According to GGA-PBEsol, CoRhAl2 (P4/mmm) has a density of states within about 0.2 eV of the Fermi level of 0.390 states/eV per atom, a mean Fermi velocity of 3.346 10⁵ m/s, a spin polarisation near the Fermi level of 15.53 % and a largest spin moment on one atom of 0.171 μB. At the DFT-LDA level, Ga<sub>2</sub>Hf<sub>6</sub>Re (P-62m, no. 189) shows a density of states within about 0.2 eV of the Fermi level of 1.014 states/eV per atom.